DFT results

compound	space group	case	theory	elastic shear modulus [GPa]	Young's modulus (Y) [GPa]	measured
Ti5CrSi4	P4/m	without spin polarization	r2SCAN	110	270	-
RuPdAl2	Fm-3m	-	r2SCAN	96	247	-
ScVN2	P6_3/mmc	-	r2SCAN	197	477	-
NdScN2	R-3m	-	PBE	106	260	-
magnesium aluminate (MgAl2O4)	Imma	-	r2SCAN	131	326	MgAl2O4 (spinel, Fd-3m): shear modulus 108 GPa (single crystal, 298 K, Hill average from single-crystal elastic constants), Young's modulus 275 GPa (ceramic, 298 K, grain size 50-200 um)
ReGaSi	P3_212	-	r2SCAN	146.5	363	-
Sm3Pt7Sb4	C2/m	-	r2SCAN	47.8	128	-
EuTaO3	Pm-3m	-	r2SCAN	79	211	-